Simulation summary

compound  symmetry  method  energy of mixing from Nb3Te2 and Nb3Se2 in the I4/mmm structure [meV/atom]
Nb3TeSe  #42  rev-vdW-DF2  4.364